| compound | space group | system | method | remark | magnetic moment [μ_B/atom] |
|---|---|---|---|---|---|
| RhCo2 | Fd-3m | - | BEEF-vdW | - | 1.5 |
| Ni5In | Cmmm | FM | GGA-PBEsol | - | 0.2 |
| Co9AgCu2 | P-1 | P-1 order with 50% unlike pairs | GGA-PBEsol | - | 1.2 |
| LiLa2FeO6 | R-3 | ε_[0001] = -0.75%, uniaxial | mBJ | not the ground state | 0.3 |
| Ba2NiP2 | I4/mmm | at p = 1 GPa | HSE | - | 0.4 |
| manganese monoselenide | Cmcm | - | r²SCAN | not the ground state | 2.5 |
| Hf2VS2Se4 | P-3m1 | ε_[0001] = +0.8%, uniaxial | HSE06+D3(BJ) | - | 0.1 |
| Ni3Pd2Cu | P-3m1 | at p = 3 GPa | r²SCAN | - | 0.5 |
| Ir3Co4Rh | P4mm | - | LDA | - | 0.6 |
| BaVO3 | Pm-3m | - | HSE | - | 0.2 |
| MnFe3PtNi | Pmm2 | at p = 5 GPa | HSE | - | 2.3 |
| HfTaMo2O8 | C2/m | - | MS-PBEl | - | 0.4 |
| Sc2FeVO6 | R3 | - | r²SCAN | - | 0.6 |
| Ir2Co3Ag | P3m1 | - | PBEsol+SOC | - | 1.0 |
| RhMn3Ag2 | Amm2 | - | r2SCAN+rVV10 | not the ground state | 2.2 |
| HfMnRhFe | P4222 | - | mBEEF | - | 1.1 |
| Mn3FeNi12 | Im-3m | - | GGA-PBEsol | doubtful | 1.2 |
| CoTa | Pm-3m | - | GGA-PBEsol | not the ground state | 0.8 |
| NaPuCO5 | P63/mmc | +1.2% (11-20) biaxial strain | LDA+U | - | 0.4 |
| Ca4Mn3Zn | Pmm2 | - | LDA | - | 1.4 |
| MnAu5Sb | P4/mmm | - | GGA-PBEsol | - | 0.6 |
| LiIrNiGa | F-43m | lattice fixed to that of MgIrNiGa | r2SCAN-L | - | 0.0 |
| Er2Pt2In | P4/mbm | - | r²SCAN | - | 1.2 |
| Fe4IrCoSi2 | P-4m2 | - | GGA-PBEsol | - | 1.2 |
| MnPt3Pd | Imm2 | - | r²SCAN | not the ground state | 0.9 |
| MgMnH6 | P312 | - | TASK | not the ground state | 0.4 |
| NiAu2 | C2/m | at 16 GPa | GGA-PBEsol | - | 0.1 |
| VAg3 | I4/mmm | - | HISS | not the ground state | 0.9 |
| Pb2IrO4 | P4/mmm | lattice fixed to that of Ba2IrO4 | GGA-PBEsol | - | 0.0 |
| PdNi7 | P-6m2 | - | r²SCAN | - | 0.7 |
| Ba2PdNiSb2 | P-6m2 | - | GGA-PBEsol | - | 0.0 |
| U2Co3Si | P63/mmc | +3.6% (0001) biaxial strain | BEEF-vdW | - | 0.4 |